First-principles data

Formula  System  Method  Remark  Harmonic ΔG_ads at 200 °C, 10 Pa [eV]  Harmonic ΔG_ads at 300 °C, 10 Pa [eV]  Harmonic ΔG_ads at 400 °C, 10 Pa [eV]
HiPr-amd adsorbed on Al-terminated Ni2Al3(10-11)  HiPr-amd: N,N'-diisopropylacetamidine  optB88-vdW//rev-vdW-DF2  the same calculation in rev-vdW-DF2 missed its lab check on binding energies  -0.78  -0.44  -0.11
SiCl3I adsorbed on Si/Ti-terminated Ti5Si3(0001)  -  RPBE//rev-vdW-DF2  the same calculation in rev-vdW-DF2 missed its lab check on binding energies; the program warned about an electronic state  0.19  0.45  0.71
Cu(hfac)2 adsorbed on Al/Cu-terminated θ-CuAl2(101)  hfac: hexafluoroacetylacetonate  rev-vdW-DF2  this method missed its lab check on binding energies; a bond is so stretched that an adsorbate may be little more than its pieces; some starts fell apart, so it may be short-lived  -2.45  -2.16  -1.87
surface-bound CH3Cl on aluminum-terminated NiAl(100)  -  optB88-vdW//rev-vdW-DF2  the same calculation in rev-vdW-DF2 missed its lab check on binding energies  0.56  0.77  0.98
Si(CH3)3(N(C(CH3)(NCH3))(CH3)) adsorbed on the (111) surface of nickel  -  optB88-vdW//rev-vdW-DF2  the same calculation in rev-vdW-DF2 missed its lab check on binding energies  0.15  0.51  0.86
CH3CHO adsorbed on Al/Cu-terminated η2-CuAl (001) (b < c < a axis convention)  -  rev-vdW-DF2  this method missed its lab check on binding energies  -0.60  -0.33  -0.07
surface-bound CH3F on silicon-terminated Mo5Si3(110)  -  r2SCAN+rVV10//rev-vdW-DF2  the same calculation in rev-vdW-DF2 missed its lab check on binding energies  0.70  0.89  1.07
CH3CH2NHCH3 on the Co/Si-terminated (110) surface of CoSi2  -  optB88-vdW//rev-vdW-DF2  the same calculation in rev-vdW-DF2 missed its lab check on binding energies  0.04  0.30  0.56
ring fragment cyclo[CH(CH3)CH2CH2CH2CH2] on Al-terminated D0_23-ZrAl3(110)  -  optB88-vdW//rev-vdW-DF2  the same calculation in rev-vdW-DF2 missed its lab check on binding energies  0.59  0.83  1.06
SiH3Br adsorbed on tetragonal MoSi2(110) with mixed Mo/Si termination  -  r2SCAN+rVV10//rev-vdW-DF2  the same calculation in rev-vdW-DF2 missed its lab check on binding energies  -0.58  -0.33  -0.09
SiBr3N(CH3)2 adsorbed on Si-terminated HfSi(210) (axes b < c < a)  -  optB88-vdW//rev-vdW-DF2  the same calculation in rev-vdW-DF2 missed its lab check on binding energies  0.16  0.44  0.72
SiH3CH3 adsorbed on Si/Ti-terminated C54-TiSi2(131) (axes a < b < c)  -  rev-vdW-DF2  this method missed its lab check on binding energies  0.01  0.26  0.50
c-CH(CH2CH3)CH2CH2CH2CH2/Ir(100)  -  optB88-vdW//rev-vdW-DF2  the same calculation in rev-vdW-DF2 missed its lab check on binding energies  0.16  0.43  0.69